Calculated properties

HSE gives hexagonal VAlO3 (No. 194) (up-down-up-down spin configuration) a magnetic moment of 0.00 μB/atom.
AM05 predicts that BaRhSO6 (P312) (+2.25% shear strain between [0001] and [11-20]) has a magnetic moment of 0.02 μB/atom.